rev-vdW-DF2 predicts that Mo(CH2CHCHCH2)(CH2CHCCH2) adsorbed on the Mo(110) surface precovered with 8.0 × 10^14 O atoms/cm² (lateral cell area: 1.12 nm²) (remark: the layer rearranges into a higher form than its reference, and a lower one may exist) has a nearest-neighbor distance from adsorbate Mo to surface Mo of 2.57 Å, a nearest surface Mo distance from adsorbate C of 2.27 Å, a nearest surface Mo distance from adsorbate H of 1.94 Å, a max. Mo-C bond length (adsorbate) of 2.35 Å, a r_max(C–C), adsorbate-internal bonds of 1.50 Å and a r(C–H) within the adsorbate of 1.19 Å.